According to LAK on r2SCAN geometries, an O atom (bonded to 1 In and 2 Ga at 1.85 to 2.16 Å) in amorphous In-Ga oxide (In:Ga = 1:5) (defect-free, quenched sample 6) (remark: such values missed their lab check; a learned potential made the glass) has a quadrupole coupling C_Q of ¹⁷O of 5.11 MHz.